Simulation summary

formula	method	density of states N(E) averaged over approximately E_F ± 0.2 eV [states/eV per atom]	Fermi-surface average of v_F [10⁵ m/s]
NaTl-type lithium aluminide	DFT (PBE)	0.171	5.609